formula, space group, system, theory, remark, surface energy γ [J m⁻²]
HfZn, Pm-3m, (310) surface, r²SCAN, -, 2.1
SrAu3Ge, P4/nmm, (201) surface plane, r²SCAN, -, 0.6
KBePO4, Pna21, (011) surface, r²SCAN, -, 0.7
ordered AgGaSe1.5S0.5, C2, (001) surface plane, r²SCAN, -, 0.4
Co3Pt, Pm-3m, (221) surface, r²SCAN, -, 2.3
TaCo4Be3, P4/mmm, "(111) surface plane, no spin", r²SCAN, -, 3.0
L12 ScAl3, -, (100) surface plane, r²SCAN, -, 1.4
ordered Al2CSe0.5S0.5, R3m, (01-18) surface plane, r²SCAN, perhaps lowered by a distortion, 0.8
Ta2NbOs, Fm-3m, (211) surface plane, r²SCAN, -, 3.2
okayamalite (Ca2SiB2O7), -, (100) surface plane, r²SCAN, -, 0.9
Fe3Pd13, P4/mmm, (001) surface, r²SCAN, -, 1.7
Fe6Ga, C2/m, (42-1) surface, r²SCAN, -, 2.3
Na4MgSi2Se6, C2, (010) surface plane, r²SCAN, -, 0.3
CsCl-type FeCo, -, (210) surface plane, r²SCAN, -, 2.9
ReCo2, Fd-3m, (331) surface plane, r²SCAN, -, 3.1
ZnSnAsP, I212121, (110) surface plane, r2SCAN+rVV10, -, 0.9